Simulation summary

According to DFT-r2SCAN, an O atom (bonded to 3 Ga; to 1 In and 3 Ga without the defect; 2.74 Å from the defect) at an O vacancy (charge +2; the missing O was bonded to 3 Ga; nearest metals Ga at 2.1 Å, Ga at 2.4 Å, Ga at 3.0 Å, Ga at 3.1 Å and Ga at 3.6 Å) in non-crystalline In-Ga oxide of metal composition In:Ga = 1:5 (remark: not checked against measurements; a learned potential made the glass; includes a lasting rearrangement of the glass; without the cell's charged background, about 0.2 eV higher per unit of positive charge; with the core hole its sign may differ) has an O 1s binding energy shift in the initial-state approximation, relative to the O mean in the pristine film of 0.36 eV and an initial-state contribution to the O 1s binding energy shift, referenced to the same atom with no defect present of -0.05 eV.
At the RPBE ΔSCF on r2SCAN+rVV10 geometries level, a surface Ti atom (bonded to 5 N, and to N of the adsorbate; level with the adsorbate-free surface's top heavy atom; one of 3 alike) beside intact adsorbed Hf(NEtMe)4 on clean (100)-oriented TiN surface (surface coverage 0.56 nm⁻²) (remark: its lab check passed, but had no case like this) shows a Ti 2p3/2 binding energy shift relative to the substrate peak of 0.13 eV.
According to RPBE//r2SCAN+rVV10, the reaction H2O(g) → OH* + H* (dissociative adsorption; OH goes to the In atom and H to the P atom) at two top atoms that face each other across a trough (bare In and bare P) on clean InP(110) (1.47 nm² cell) (remark: r2SCAN+rVV10 missed its lab check on barriers) has an activation energy Ea measured from the adsorbed state of 0.84 eV, a relative energy of the TS (separated reactants = 0) of 0.36 eV and a reverse activation energy of 0.19 eV.
According to optB88-vdW//rev-vdW-DF2, the elementary step Al(CH3)2Cl* → Al(CH3)2* + Cl* on RuAl(100) (Al termination) with CH3 pre-adsorbed at 6.5 per nm² (slab cell with a surface area of 1.07 nm²) (remark: the same calculation in rev-vdW-DF2 missed its lab check on clean surfaces' barriers; the saddle has no imaginary mode on a rigid slab; the layer rearranges into a higher form than its reference, and a lower one may exist; it binds differently on the clean surface) has a change in transition-state energy from the clean surface, with both energies relative to the gas of 1.87 eV.
According to DD-r2SCAN, Tc on Ga's site in zinc-blende GaP in F-43m (in its lowest form at each charge) (remark: not checked against measurements) has a (0/+1) defect level above the top of the valence band of 0.29 eV, a pressure coefficient of the energy separation from the VBM up to the (+1/0) level of -15 meV/GPa and a shift per unit pressure of the (+1/0) trap depth measured from the conduction band edge, EC − ET of -3 meV/GPa.
At the DFT-r2SCAN level, decohesion between adjacent (111) planes in cadmium selenide (CdSe) in F-43m (cleaved between atomic layers 2.65 Å apart, one surface Cd-terminated and the other Se-terminated) (remark: on a k-mesh that may miss the band edges) shows a computed Eg with the two halves rigidly pulled apart by 1.4 Å of 0.00 eV, a computed Eg with the two halves rigidly pulled apart by 1.9 Å of 0.00 eV, a computed Eg with the two halves rigidly pulled apart by 2.6 Å of 0.00 eV and a computed Eg with the two halves rigidly pulled apart by 3.6 Å of 0.00 eV.
According to r2SCAN+rVV10, a shorted capacitor of polar (Pca21) Hf0.5Zr0.5O2 (001) between W(110) electrodes (8 cation planes thick, ordered alloy, at +1% biaxial strain, bcc W strained to fit the film, abrupt single-domain model, polarization counted from cubic fluorite) (remark: this method missed its lab check; includes any change in the interface's bonding) has a change in electron barrier height on polarisation reversal (pointing away from the electrode minus towards it) of -0.53 eV and an effective screening length λ of -0.041 angstrom.
According to DFT-PBEsol, the solute Co on the (0001) surface of Ru in P63/mmc (unreconstructed, with the A step (close-packed, with a square microfacet), on the vicinal (01-19) surface with terraces 10.5 Å wide on average, between A and B steps in turn, one Co per 8.1 Å of step, relative to Co in place of a top-layer Ru atom in the terrace's middle) (remark: not checked against measurements) has a relative energy of the solute on a step-edge Ru lattice site of -0.27 eV, a relative energy of the solute on a first-layer Ru lattice site at the base of the step of 0.13 eV, a site energy E_site as an adatom attached to the step edge (bulk reference for the extra host Ru atom) of -0.06 eV and a site energy as a terrace adatom (extra Ru atom referenced to the bulk) of 1.01 eV.
According to r2SCAN+rVV10//rev-vdW-DF2, the reaction Cu(hfac)2* → Cu(hfac)* + hfac* on Al/Cu-terminated θ-CuAl2(101) (hfac: hexafluoroacetylacetonate) (remark: the same calculation in rev-vdW-DF2 missed its lab check; the program warned about an electronic state; it probably has a faster way to split; no saddle was found on the path; further bonds break past the saddle) has a highest energy on the proposed pathway, relative to the vapor-phase reactant of -4.06 eV.
According to DFT-HSE06, an iridium atom occupying a zinc lattice site in zinc selenide (ZnSe) has a shortest Ir–Se bond length, q = +2 of 2.38 angstrom, an Ir dopant offset from the lattice site at q = +2 of 0.06 angstrom, a shortest Ir–Se bond length, q = +1 of 2.40 angstrom, an Ir dopant offset from the lattice site at q = +1 of 0.01 angstrom, a shortest Ir–Se bond length, q = 0 of 2.47 angstrom and an Ir dopant offset from the lattice site at q = 0 of 0.02 angstrom.
According to BEEF-vdW on rev-vdW-DF2 geometries, an ordered monolayer of the carboxylic acid C3H6O2 (R-COOH → RCOO* + ½ H2, R = ethyl) on unmodified aluminum (111) (remark: this kind of calculation missed its lab check) has a packing density with the lowest energy per molecule among 3.63, 4.15 and 4.84 of 4.15 molecules/nm².
According to transition-state theory with Eckart tunneling on PBE0-D3(BJ)//ωB97X-D3(BJ), the gas-phase protolysis WH2Cp2 + CH3CH(CH3)OH → WH(CH3CH(CH3)O)Cp2 + H2 (remark: the same calculation in ωB97M-V missed its lab check on rates) has a log₁₀ of the rate coefficient in cm³ molecule⁻¹ s⁻¹ at 100 °C in the high-pressure limit of -46.0, a log₁₀ of the rate coefficient in cm³ molecule⁻¹ s⁻¹ at 200 °C in the high-pressure limit of -39.6, a log₁₀ of the rate coefficient in cm³ molecule⁻¹ s⁻¹ at 300 °C in the high-pressure limit of -35.4 and a log₁₀ of the rate coefficient in cm³ molecule⁻¹ s⁻¹ at 400 °C in the high-pressure limit of -32.3.
According to B3LYP-D4/C-PCM with 12 explicit outer waters, the aqueous species WO2(C2H2O3)(OH)(H2O)⁻ (octahedral, singlet, ligand bound by 1 alcohol O and 1 carboxyl O; ligand, in any protonation state: glycolate) has a hydrogen-bond number NHB (donor: outer waters, acceptor: solute) of 7.
At the HSE06 on r2SCAN+rVV10 geometries level, nitrogen- and fluorine-codoped monoclinic Hf0.5Zr0.5O2, space group P21/c, with N on 3.12% and F on 3.12% of anion sites (zero external stress, random alloy modelled by one Hf16Zr16O60N2F2 SQS) (remark: not checked against measurements) shows a computed band gap (counting any defect levels) of 5.08 eV.
At the rev-vdW-DF2 level, Al(CH3)3F* on Al-terminated D0₂₃ (tI16) ZrAl3(110) (remark: this method missed its lab check) shows a formation energy ΔEf with respect to solid aluminum and gaseous CH4, HF and H2 of -0.85 eV.
According to DFT-PBEsol, the band of the bend of OH bonded to Ga and In (the 2nd highest in wavenumber of 4 such; one mode per cell) at the reacting site before the step O-H* + WF6 → O-WF5* + HF on amorphous InGaZnO4 with a surface OH density of 6.9 nm⁻² (1.2 nm² per periodic cell) (remark: such values missed their lab check in r2SCAN+rVV10; one small patch, and a learned potential made the glass) has a wave number (harmonic) of 922 cm⁻¹.
According to HISS, O-deficient site (V_O) with added F close to the a-Al2O3/a-SiO2 interface (a-Al2O3 side of interface 1, d = 2.6 Å) (remark: one site in one model; a nearby site is lower; a lower state of another sort isn't counted; a lower structure may be missing; not checked against measurements) has an energy change on passivation, atoms exchanged with F2 molecules, Fermi level at midgap of amorphous Al2O3 (negative if exothermic) of -5.88 eV and a passivation energy relative to HF less 1/2 H2, EF at midgap of amorphous Al2O3 (negative if exothermic) of -2.84 eV.
At the DFT-HSE06 level, a barium atom occupying a hafnium lattice site adjacent to a copper interstitial in monoclinic hafnium oxide (charge 0, spin 1/2, about C1 symmetry, nucleus: O with 1 Cu at 1.91 Å, 2 Hf at 2.11 to 2.13 Å and 1 Ba at 2.55 Å, 1.91 Å from the atom with the most spin) shows an isotropic ¹⁷O HFCC of -28.9 MHz, an A_dip(¹⁷O) (A∥ = A_iso + 2A_dip) of -16.6 MHz, an oxygen-17 quadrupole coupling constant (QCC) of 4.92 MHz, a ηQ of 0.81, a spin-up minus spin-down electron count in the atom's Voronoi cell of 0.092 electrons and an atomic s spin population ρs (PAW sphere) of 0.004 electrons.
According to HSE06 ΔSCF on r2SCAN+rVV10 geometries, a surface O atom (bonded to Si, and to Hf of the adsorbate; 1.5 Å above the adsorbate-free surface's top heavy atom) beside the adsorbed product of the step Hf(NEtMe)4 → Hf(NEtMe)3* + NEtMe* on α-quartz SiO2(0001) with Si–O–Si bridges closing the surface and no hydroxyls (surface coverage 0.70 nm⁻²) (remark: its lab check passed, but had no case like this; the product may have lower forms) has an O 1s core ionization energy (relative to the vacuum level of the surface with no adsorbate, calibrated using one experimental peak) of 535.58 eV and an O 1s binding energy shift relative to the substrate peak of -2.72 eV.
At the optB88-vdW//rev-vdW-DF2 level, the reaction HCOOH* + Cl* → HCOO* + HCl* on Ir(111) precovered with 7.8 Cl per nm² (1.03 nm² cell) (remark: not checked against measurements; the search may have missed a lower arrangement of the layer) shows a ΔEr (each adsorbed species calculated separately) of 0.13 eV.
According to ωB97X-D3(BJ), the product complex of the gas-phase protolysis MoH2(EtCp)2 + N2H4 → MoH2(NH2NH)(EtCp) + EtCpH (singlet; EtCpH: 1-ethylcyclopentadiene) has a scissile Mo–C bond distance of 2.31 angstrom, a MBO(Mo–C) for the bond broken during the reaction of 1.25, a scissile H–N bond distance of 2.58 angstrom, a MBO(H–N) for the bond broken during the reaction of 0.00, a d(Mo–N) for the bond formed by the reaction of 2.07 angstrom and a Mayer bond order of the new Mo–N bond made by the reaction of 1.41.
According to LAK on r2SCAN geometries, an O atom (bonded to 1 Ga and 2 Zn; 3.14 Å from the defect) at an O vacancy holding one H (charge +1; as H on metal; the missing O was bonded to 1 Ga and 3 Zn; nearest metals Ga at 1.8 Å, Zn at 2.1 Å, Zn at 2.6 Å, Zn at 2.8 Å and Ga at 3.2 Å) in amorphous Ga-Zn oxide (Ga:Zn = 1:5) (remark: such values missed their lab check; a learned potential made the glass) has a ¹⁷O QCC (C_Q) of 3.45 MHz.
At the DFT-r2SCAN level, an O atom (bonded to 1 In and 2 Ga; 2.59 Å from the defect) at an O vacancy with one H 2.8 Å away (charge -1; as H on metal; the missing O was bonded to 2 In and 2 Ga; the metals nearest to the vacant site are In at 1.8 Å, Ga at 1.9 Å, In at 2.2 Å, Ga at 2.5 Å and Ga at 3.6 Å) in non-crystalline In-Ga oxide of metal composition In:Ga = 2:1 (remark: not checked against measurements; a learned potential made the glass; metals trap two of the electrons, and in HSE06 such forms are almost never as stable as charge +1; includes a lasting rearrangement of the glass; without the cell's charged background, about 0.2 eV higher per unit of positive charge; with the core hole its sign may differ) shows an O 1s binding energy shift in the initial-state approximation, relative to the O mean in the pristine film of 0.07 eV and an initial-state contribution to the O 1s binding energy shift, referenced to the same atom with no defect present of -0.07 eV.
At the r2SCAN with half a core hole level, the O atom (of those within 4 Å) whose 1s level changes most at an O vacancy (charge +2) in non-crystalline Ga-Zn oxide of metal composition Ga:Zn = 1:2 (remark: such values missed their lab check; a learned potential made the glass; most sites include a lasting rearrangement of the glass) shows a mean O K-edge absorption onset over 31 sites (cross-section threshold 0.25 Mb, 1 eV broadening, calibrated to the measured ZnO peak) of 532.14 eV, a lowest site-resolved O K-edge NEXAFS onset (31 sites, threshold of 0.25 Mb, spectra broadened by 1 eV and calibrated to the experimental peak of ZnO) of 531.09 eV, an upper end of the range of oxygen K-edge onsets across 31 sites (defined at 0.25 Mb, 1 eV spectral broadening, energy axis calibrated with the measured ZnO peak) of 533.07 eV, a 1σ spread in the O K-edge onset energy across 31 sites of 0.49 eV, an O K-edge absorption onset averaged over the 5 sites bonded to 2 Ga and 1 Zn (0.25 Mb threshold, 1 eV broadening, calibrated to the measured ZnO peak) of 532.40 eV and an O K-edge absorption onset averaged over the 4 sites bonded to 2 Ga and 2 Zn (0.25 Mb threshold, 1 eV broadening, calibrated to the measured ZnO peak) of 532.55 eV.